Simulation summary

Pt3Ge2 (Pnma) was studied in r2SCAN, where its PDOS(E_F) of platinum 5d orbitals per eV per atom of Pt equals 0.25, its PDOS(E_F) of germanium 4s orbitals per eV per atom of Ge equals 0.064 and its PDOS(E_F) of germanium 4p orbitals per eV per atom of Ge equals 0.23.
Within r2SCAN, monoclinic CaBi2O4 (calcium bismuth oxide) (Cm) is found to have a d_NN(Bi–O) of 2.07 Å and a d_NN(Ca–O) of 2.27 Å.
Within r2SCAN, monoclinic Pt3Zn intermetallic (C2/m) is found to have a PDOS(E_F) of platinum 5d orbitals per eV per atom of Pt of 0.95 and a PDOS(E_F) of zinc 3d orbitals per eV per atom of Zn of 0.009.
Within r²SCAN+rVV10, monoclinic C3H6N6O5 (P2_1/c) is found to have a number of 2p electrons per nitrogen atom in filled states of 3.1 and an occupied N 2p band center relative to the valence band maximum of -6.07 eV.
Within r2SCAN, Nb2ZnAl3 (P63/mmc) is found to have an elastic constant C11 of 304 GPa, an elastic constant C12 of 70.9 GPa, an elastic constant C13 of 80.5 GPa, an elastic constant C33 of 313 GPa and an elastic constant C44 of 106 GPa.
Sn3GeBr8 (R-3m) was studied in r²SCAN+rVV10, where its volume equals 32.8 Å3/atom.
Within r2SCAN, orthorhombic Sr5LaZn6 intermetallic (Cmmm) is found to have a PDOS(E_F) of strontium 4d orbitals per eV per atom of Sr of 0.69, a PDOS(E_F) of lanthanum 5d orbitals per eV per atom of La of 1.12, a PDOS(E_F) of lanthanum 4f orbitals per eV per atom of La of 0.17 and a PDOS(E_F) of zinc 3d orbitals per eV per atom of Zn of 0.006.
monoclinic RbGaCl3 (rubidium gallium chloride) (P2_1/c) was studied in r²SCAN+rVV10, where its electron effective mass at 11° from the normal to the ab plane equals 2.2 mₑ, its conduction-band effective mass along b equals 7.5 mₑ and its electron effective mass at 11° from the a axis equals 11 mₑ.
Within r²SCAN+U, monoclinic Rb2CeMnO4 (rubidium cerium manganese oxide) (P2/m) is found to have a volume of 16.6 Å3/atom.
orthorhombic Y3Zn11 intermetallic (Immm) was studied in r2SCAN, where its reflectivity at 450 nm equals 58 %, its reflectivity at 550 nm equals 56 %, its reflectivity at 633 nm equals 62 % and its reflectivity at 650 nm equals 63 %.
Within r2SCAN, Pt9Sn2Ge (P4/mmm) is found to have a mean imaginary part of the interband dielectric function from 800 to 2500 nm of 18.
Within r2SCAN, rhombohedral AlHNaSb (R-3m) is found to have a ΔH_f of -0.38 eV/atom.